Crystal	Case	Method	Remark	Result
dissociation of adsorbed SiF$_3$N(CH$_3$)$_2$ into adsorbed N(CH$_3$)$_2$ and SiF$_3$ on the Si-terminated CoSi$_2$(111) surface	-	RPBE//rev-vdW-DF2	only an estimate, as no saddle converged	energy of the transition state relative to the gas-phase reactant 1.78 eV
reaction Ru(PhEt)(chd)* → Ru(cyclo[C(CHCH3)CHCHCHCHCH])(chd)* + H* on Ru(0001) precovered with 3.8 NH per nm²	1.59 nm² cell, PhEt: ethylbenzene, chd: 1,3-cyclohexadiene	optB88-vdW//rev-vdW-DF2	the same calculation in rev-vdW-DF2 missed its lab check on clean surfaces' barriers; any barrier to entering the layer is left out	energy of the transition state relative to the gas-phase reactant -0.74 eV
elementary step Si$_2$Cl$_6$* → SiCl$_2$SiCl$_3$* + Cl* at the Ni/Si-terminated (111) surface of NiSi	-	RPBE//rev-vdW-DF2	-	energy of the transition state relative to the gas-phase reactant 1.27 eV
the reaction HCHO* → HCO* + H* on Ir(111) precovered with 3.9 CH per nm²	1.03 nm² cell	RPBE//rev-vdW-DF2	any barrier to entering the layer is left out; the saddle is mainly another motion than the bond's breaking	energy of the transition state relative to the gas-phase reactant 0.13 eV
dissociation of adsorbed HCl into Cl* and H* on Mo(110) at a Cl precoverage of 8.0 nm⁻²	1.12 nm² surface supercell	optB88-vdW//rev-vdW-DF2	the same calculation in rev-vdW-DF2 missed its lab check on clean surfaces' barriers; the layer rearranges into a higher form than its reference, and a lower one may exist; any barrier to entering the layer is left out; the saddle is mainly another motion than the bond's breaking	energy of the transition state relative to the gas-phase reactant 0.16 eV
reaction cyclo[CH2CH2CH2CH2CH2]* → cyclo[CH2CH2CH2CH2CH]* + H* on Si-terminated hexagonal MoSi2(10-11)	-	RPBE//rev-vdW-DF2	the barrier may be too low, as DFT didn't follow the whole path	energy of the transition state relative to the gas-phase reactant 2.01 eV
reaction SiH2Cl2* → SiH2Cl* + Cl* on Si-terminated C54-TiSi2(111) precovered with 10.3 Cl per nm²	1.36 nm² surface supercell	optB88-vdW//rev-vdW-DF2	the same calculation in rev-vdW-DF2 missed its lab check on clean surfaces' barriers; the layer has a lower arrangement that the search missed; the surface itself rearranges; counts from the reactant's rearranged layer; may include a further rebuilding of the surface; only an estimate, as no saddle converged	energy of the transition state relative to the gas-phase reactant 2.98 eV
SiI$_4$* → SiI$_3$* + I* on Si-terminated TiSi(210) (b < c < a)	-	RPBE//rev-vdW-DF2	it probably has a faster way to split	energy of the transition state relative to the gas-phase reactant -0.73 eV
the reaction Rh(acac)3* → Rh(acac)2* + acac* on Si-terminated MnP-type RhSi(011) (axes b < a < c) precovered with 2.5 N(CH3)2 per nm²	1.58 nm² cell, acac: acetylacetonate	optB88-vdW//rev-vdW-DF2	the same calculation in rev-vdW-DF2 missed its lab check on clean surfaces' barriers; a lower path may have been missed; any barrier to entering the layer is left out	energy of the transition state relative to the gas-phase reactant -0.28 eV
RhCl(CO)$_2$(ads) → RhCl(CO)(ads) + CO(ads) on B-covered Rh(111), initial B coverage 23.8 atoms nm⁻²	1.01 nm² surface supercell	r²SCAN+rVV10//rev-vdW-DF2	the same calculation in rev-vdW-DF2 missed its lab check on clean surfaces' barriers; the layer has a lower arrangement that the search missed; the barrier may be too high, as the path starts above the reactants' lowest state; the surface itself rearranges; the layer rearranges into a lower form than its reference; the slab's lower magnetic state isn't used	energy of the transition state relative to the gas-phase reactant -3.51 eV; energy of the transition state less that on the clean surface, both relative to the gas 0.32 eV
dissociation of SiCl$_3$OC(CH$_3$)(CHC(CH$_3$)(O))* into SiCl$_2$OC(CH$_3$)(CHC(CH$_3$)(O))* and Cl* on Si-terminated PtSi(011) (lattice parameters b < a < c)	-	r²SCAN+rVV10//rev-vdW-DF2	the same calculation in rev-vdW-DF2 missed its lab check	energy of the transition state relative to the gas-phase reactant -2.00 eV
reaction Al(CH3)3* → Al(CH3)2* + CH3* on Al-terminated θ-CuAl2(001) precovered with 2.2 hfac per nm²	1.83 nm² cell, hfac: hexafluoroacetylacetonate	r²SCAN+rVV10//rev-vdW-DF2	the same calculation in rev-vdW-DF2 missed its lab check on clean surfaces' barriers; the surface itself rearranges; counts from the reactant's rearranged layer; the search may have missed a lower arrangement of the layer	energy of the transition state relative to the gas-phase reactant -0.23 eV
the reaction Al(dmap)Cl2* → Al(dmap)Cl* + Cl* on Al/Ni-terminated NiAl(110)	dmap: 1-dimethylamino-2-propoxide	optB88-vdW//rev-vdW-DF2	the same calculation in rev-vdW-DF2 missed its lab check; the saddle has no imaginary mode on a rigid slab; the top lies below the separated reactants or products	energy of the transition state relative to the gas-phase reactant -1.79 eV
reaction Co(iPr-amd)2* → Co(CH3CH(CH2)NC(CH3)NCH(CH3)CH3)(iPr-amd)* + H* on Al/Co-terminated CoAl(110)	iPr-amd: N,N'-diisopropylacetamidinate	RPBE//rev-vdW-DF2	may be bound too weakly, as this method favours another spin	energy of the transition state relative to the gas-phase reactant 2.16 eV
the reaction AlH2(acac)* → AlH2* + acac* on Al/Sc-terminated Al3Sc(111)	acac: acetylacetonate	RPBE//rev-vdW-DF2	-	energy of the transition state relative to the gas-phase reactant 0.40 eV
the reaction SiH3I* → SiH2I* + H* on Si-terminated NbSi2(10-12)	-	RPBE//rev-vdW-DF2	it probably has a faster way to split; the saddle is mainly another motion than the bond's breaking	energy of the transition state relative to the gas-phase reactant 0.39 eV
the reaction SiClF3* → SiF3* + Cl* on Si-terminated NiSi2(111)	-	RPBE//rev-vdW-DF2	-	energy of the transition state relative to the gas-phase reactant 1.14 eV